Calculated properties

## ordered Mg0.5Zn0.5O (Pmc21, No. 26), Cu_Mg defect, an ordered alloy
r²SCAN with HSE06 band edges results
remark: this method missed its lab check on levels
zero phonon line (electron capture at charge +1): 2.57 eV
relaxation energy (electron capture at charge +1): 0.68 eV
mean phonon energy (electron capture at charge +1): 62 meV
lower bound on the Huang Rhys factor (electron capture at charge +1): 11.0
classical barrier to nonradiative capture (electron capture at charge +1): 1.32 eV
emission width at 300 K (electron capture at charge +1): 0.53 eV

## alpha-quartz GeO2 (P3121), Cu on Ge's site
DD-RSH-CAM results
remark: this method missed its lab check on levels
zero phonon line (electron capture at charge 0): 4.23 eV
relaxation energy (electron capture at charge 0): 1.70 eV
mean phonon energy (electron capture at charge 0): 59 meV
classical barrier to nonradiative capture (electron capture at charge 0): 0.94 eV
emission peak if radiative (electron capture at charge 0): 2.53 eV
emission width at 300 K (electron capture at charge 0): 0.83 eV